DFT results

1. monoclinic Mg2CdN2 [#12]: GGA-PBEsol theoretical minimum vertical band gap 0.434 eV
2. cubic MgCd3O4 [#215], under uniaxial strain of +1.5% in the [110] direction: HSE12 theoretical minimum vertical band gap 2.229 eV, E_strain 0.779 meV atom⁻¹, uniaxial tensile stress (negative in compression) 1.104 GPa
3. CaSc2ZrO6 [R-3]: HISS theoretical minimum vertical band gap 6.994 eV, hole eff. mass (directional harmonic avg.) 2.616 m₀
4. rhombohedral InGa2Al2N5 [#160]: evGW0@PBEsol theoretical minimum vertical band gap 2.077 eV
5. MgCd2HgS4 [Amm2]: HSE06 hybrid DFT theoretical minimum vertical band gap 1.905 eV
6. cubic MgZrIrTl [#216]: HSE06 hybrid DFT theoretical minimum vertical band gap 1.618 eV, hole eff. mass (directional harmonic avg.) 0.472 m₀, G_VRH 40.16 GPa, polycrystalline Young's modulus (Hill) 110.0 GPa, elastic constant C11 157.2 GPa, elastic constant C12 132.5 GPa
7. hexagonal Mg2ZnO3 [#187], (0001) in-plane biaxial strain of +1%: M06 theoretical minimum vertical band gap 4.944 eV
8. monoclinic BiSb3S4Te2 [#8], under uniaxial strain of -1% in the [010] direction: HSE06+D3(BJ) theoretical minimum vertical band gap 0.942 eV